Simulation summary

compound & system & theory & remark & surface stress component parallel to the 6.20 Å lattice vector (positive = tensile) [N/m] & surface stress f⊥ (perpendicular to the 6.20 Å cell edge, positive for tension) [N/m] & absolute value of the shear surface stress τxy with x parallel to the 6.20 Å lattice vector [N/m] \\
\hline
a free-standing (10-10) film of 6 cation layers cut from wurtzite (P63mc) AlN & 2×1 cell, with 2 H2O taken up on each face per 31 Å² cell & r²SCAN+rVV10 & not checked against measurements & 1.14 & 0.40 & 0.00 \\